Calculated properties

MgZn4S4Se [Imm2] was studied in DFT-PBEsol, where its Debye temperature Θ_D from the average sound velocity equals 325.6 K.

Within PET-OMat-S (machine-learned potential), Mn5Si2 [C2/m] is found to have a Debye temperature Θ_D from the average sound velocity of 574.0 K.

CsKMgPb [Amm2] was studied in DFT (r2SCAN), where its Debye temperature Θ_D from the average sound velocity equals 109.2 K.

LiHg2AlSe4 [I-4] was studied in DFT-PBEsol, where its Debye temperature Θ_D from the average sound velocity equals 180.3 K.

gold monosulfide [P21/c] was studied in rev-vdW-DF2, where its Debye temperature Θ_D from the average sound velocity equals 175.0 K.

YSc4AlN6 [P3m1] was studied in DFT (r2SCAN), where its Debye temperature Θ_D from the average sound velocity equals 820.1 K.

Hf3NiO [Cmcm] (on the lattice of Hf3NiN) was studied in DFT-PBEsol, where its Debye temperature Θ_D from the average sound velocity equals 338.6 K.

Al5Sb3As2 [C2] was studied in MACE-MPA-0+D3(BJ) (machine-learned potential), where its Debye temperature Θ_D from the average sound velocity equals 294.2 K.